At the PET-OMAD-S (machine-learned potential) level, Mg3Ir2RhGa3 in P-62m (remark: without LO-TO splitting) shows a highest Γ-point phonon frequency of 301 cm⁻¹.

According to DFT-HSE06, ordered In0.125Ga0.375Al0.5Sb0.875As0.125 in #1 has a density of 4.857 g/cm³, an average nearest-neighbor distance ⟨dNN⟩ of 2.617 Å, a lattice parameter a of 8.686 Å, a b of 8.693 Å, a unit-cell edge length c of 8.696 Å and an average bond length from As to its 4 closest atoms of 2.560 Å.

At the DFT (LDA) level, GeNbSiTa2Zr in #44 shows a density of states N(E) averaged over approximately EF ± 0.4 eV of 0.463 states/eV per atom.

According to DFT-r2SCAN, a Cl5NiRb2(1 0 0) slab in #107 (d_slab = 10.5 Å) has a surface energy γ of 0.16 J/m2.

At the DFT-r2SCAN level, a Ba2CaS3(1 0 0) slab in #71 (d_slab = 4.3 Å) shows a surface energy γ of 0.57 J/m2.

At the SevenNet-l3i5 (machine-learned potential) level, a neutral V vacancy in VSnS4 in P21/c (24-atom cell, from the pure elements) shows an E_form of 1.99 eV.

At the DFT-HSE06 level, a neutral Ca vacancy in CaSO4 in I41/a (24-atom cell, from the pure elements) (remark: doubtful: it includes the strain energy of another functional's geometry) shows an E_form of 12.09 eV.

At the HSE06+D3(BJ) level, an atomically thin sheet of O3SnZn in #160 (1-layer) (remark: doubtful: it includes the strain energy of another functional's geometry) shows a formation energy of -1.42 eV per atom.